Si(100)-2×1 surface saturated with H–Si–Si–NH$_2$ dimers, all oriented the same way within a row, surface N atom (bonded to 2 H and Si, and to Si of the adsorbate; donating an H bond to N; 0.1 Å below the adsorbate-free surface's top heavy atom) beside intact adsorbed SiHCl3, coverage 0.85 × 10¹⁴ cm⁻²
functional: r²SCAN on r²SCAN+rVV10 geometries
Bader charge of N (ground state): -1.69 e
Bader charge of N (with the core hole, counting its charge): -1.47 e